{"compound": "an N dangling bond (backed by two Si and one Ga) with added H near the interface of Si3N4 on the polar faces of Al0.25Ga0.75N", "system": "1.3 Å into the amorphous Si3N4 from interface 1, the metal face, (0001), of Al0.25Ga0.75N against Si3N4", "method": "hybrid DFT (HSE06)", "remark": "one site in one model; a lower structure may be missing; not checked against measurements", "H dissociation energy to an interstitial site 5.7 Å into a-Si₃N₄, midgap EF of Al₀.₂₅Ga₀.₇₅N (positive if bound) [eV]": 1.36}